Calculated properties

Task: estimate the PET-OMat-S (machine-learned potential) result for Sn<sub>2</sub>NiCuAg<sub>4</sub> (space group Pm) ((010) plane strained biaxially by -2.4%).
Answer: strain-induced change in total energy 5.610 meV atom⁻¹ and direction-averaged in-plane stress σ<sub>ip</sub> (positive for tension) -2.224 GPa

Q: What does PBE give for Y<sub>2</sub>LuLaO<sub>6</sub> (space group P3m1) ((0001) plane strained biaxially by -0.75%)?
A: The strain-induced change in total energy is 1.305 meV atom⁻¹ and the direction-averaged in-plane stress σ<sub>ip</sub> (positive for tension) is -1.971 GPa.

Task: estimate the PBEsol result for Sn<sub>3</sub>SiGe<sub>2</sub> (space group Imm2) ((001) plane strained biaxially by +1%).
Answer: strain-induced change in total energy 1.317 meV atom⁻¹ and direction-averaged in-plane stress σ<sub>ip</sub> (positive for tension) 0.835 GPa

Task: estimate the r2SCAN result for SrCaNF (space group R3m) ((0001) plane strained biaxially by -0.5%).
Answer: strain-induced change in total energy 0.520 meV atom⁻¹ and direction-averaged in-plane stress σ<sub>ip</sub> (positive for tension) -0.800 GPa